[DFT (r2SCAN)] Mo-site Co at the symmetric tilt grain boundary with (112) boundary plane and [1-10] tilt axis in C11b MoSi2, most open Mo substitutional site, solute coverage 1/0.82 nm⁻² (remark: not checked against measurements): solute segregation energy, referenced to a substitutional site in bulk MoSi2 (negative values favour segregation) = 0.27 eV